DFT results

crystal & case & theory & remark & result \\
\hline
atomic C on Mo(111) & - & r²SCAN+rVV10//rev-vdW-DF2 & the same calculation in rev-vdW-DF2 missed its lab check & formation energy (reference species: CH$_{4}$(g), H$_{2}$(g)) 1.28 eV \\
F interstitial in amorphous In-Zn-O (In:Zn = 1:3) & site of a threefold-coordinated fluoride anion at charge -1, F bound to Zn at 2.04 and 2.11 Å and In at 2.56 Å, E$_{F}$ at the bottom of the conduction band, ½F$_{2}$ reference & DD-PBE0 & a learned potential made the glass; not checked against measurements; one site in one model & energy of formation for charge state -1 -3.44 eV \\
CH$_{3}$CO on Ir(211) & - & optB88-vdW//rev-vdW-DF2 & the same calculation in rev-vdW-DF2 missed its lab check & formation energy relative to CH$_{4}$(g), H$_{2}$O(g) and H$_{2}$(g) 0.79 eV \\
Mo/N-terminated β-Mo$_{2}$N(001) with adsorbed CH$_{3}$CH & - & RPBE//rev-vdW-DF2 & the same calculation in rev-vdW-DF2 missed its lab check & formation energy (reference species: CH$_{4}$(g), H$_{2}$(g)) 2.04 eV \\
SiClI adsorbed on Si-terminated MnP-type RhSi(011) (axes b < a < c) & - & optB88-vdW//rev-vdW-DF2 & the same calculation in rev-vdW-DF2 missed its lab check & formation energy with HCl(g), SiH$_{4}$(g), HI(g) and H$_{2}$(g) as reference species -3.04 eV \\
RhF2 adsorbed on Rh(111) & - & optB88-vdW//rev-vdW-DF2 & the same calculation in rev-vdW-DF2 missed its lab check & ΔE$_{f}$ (vs. Rh(s), HF(g), H$_{2}$(g)) 0.69 eV \\
Al(CH$_{3}$CH(CH$_{2}$)CH$_{3}$)3F on Al-terminated Al$_{3}$Ti(110) & - & optB88-vdW//rev-vdW-DF2 & the same calculation in rev-vdW-DF2 missed its lab check & formation energy w.r.t. Al(s) + CH$_{4}$(g) + HF(g) + H$_{2}$(g) 4.10 eV \\
Ru(10$\bar{1}$1) slab with adsorbed cyclo[C(C(C)(CH$_{3}$))CHCHC(CH)CHCH] & - & optB88-vdW//rev-vdW-DF2 & the same calculation in rev-vdW-DF2 missed its lab check & formation energy (reference species: CH$_{4}$(g), H$_{2}$(g)) 7.59 eV \\
Ni(CH2CHCH2)Cp adsorbed on Al/Ni-terminated NiAl(110) precovered with 2.1 CH2CHCH2 per nm² & 0.94 nm² of surface per periodic cell & r²SCAN+rVV10//rev-vdW-DF2 & the same calculation in rev-vdW-DF2 missed its lab check on clean surfaces & formation energy (against Ni(CH2CHCH2)Cp(g)) -0.78 eV; coverage-induced change in adsorption energy from the clean surface (positive if weaker) -0.11 eV \\
single N-for-O substitution in an amorphous oxide with cation composition In:Ga:Zn = 2:3:1 & O site, originally CN = 3 with r(O–Ga) = 1.81, 1.87 Å and r(O–In) = 2.25 Å, E$_{C}$ − E$_{F}$ = 0, w.r.t. ½N$_{2}$ and ½O$_{2}$ & r2SCAN & a learned potential made the glass; not checked against measurements, and a related check on crystals missed; one site in one model & energy of formation for charge state +1 5.54 eV; energy of formation for charge state -1 3.52 eV \\
Ta(C$_{2}$H$_{5}$)Br$_{4}$ adsorbed on the Al-terminated Al$_{3}$Ta(110) surface & - & rev-vdW-DF2 & this method missed its lab check & formation energy w.r.t. Ta(s) + HBr(g) + CH$_{4}$(g) + H$_{2}$(g) -3.71 eV \\
oxygen interstitial (O_i) in amorphous InGaZnO$_{4}$ & at a site where it rests at charge 0 as a peroxide ion, with O bonded to Ga at 1.94 Å, In at 2.21 Å, and O bonded to In at 2.10 Å, Zn at 2.17 Å, Fermi level at the conduction band minimum, against ½O2 & r2SCAN & a learned potential made the glass; not checked against measurements, and a related check on crystals missed; a single hole may be bound too weakly; one site in one model & energy of formation for charge state -1 -0.41 eV \\
W((CH3)3CN)2 adsorbed on Si-terminated tetragonal WSi2(112) & - & optB88-vdW//rev-vdW-DF2 & the same calculation in rev-vdW-DF2 missed its lab check & formation energy w.r.t. W(s) + CH$_{4}$(g) + NH$_{3}$(g) + H$_{2}$(g) 3.74 eV \\
Al(C$_{2}$H$_{5}$)$_{3}$Cl adsorbed on the Al-terminated RuAl(100) surface & - & r²SCAN+rVV10//rev-vdW-DF2 & the same calculation in rev-vdW-DF2 missed its lab check; a pose with a barely broken bond is lower; some starts fell apart, so it may be short-lived & formation energy w.r.t. Al(s) + CH$_{4}$(g) + HCl(g) + H$_{2}$(g) 1.46 eV \\
an interstitial O2 molecule in amorphous Ga-Zn oxide (Ga:Zn = 5:1) & at a site beside a void where it rests at charge 0 as a triplet O2 molecule, with O bonded to no metal, and O bonded to no metal, Fermi level at the conduction band minimum, against O2 gas & HSE06 & a learned potential made the glass; not checked against measurements, and a related check on crystals missed; without dispersion; one site in one model & energy of formation for charge state 0 1.06 eV; energy of formation for charge state -1 -0.02 eV; energy of formation for charge state -2 -0.61 eV \\
F on O's site in amorphous In-Ga oxide (In:Ga = 3:1) & mean over sites, Fermi level at the conduction band minimum, against ½F2 and ½O2 & HSE06 (relaxed in HSE06) & a learned potential made the glass; not checked against measurements; some sites trap no further electrons & energy of formation for charge state +1 -1.07 eV \\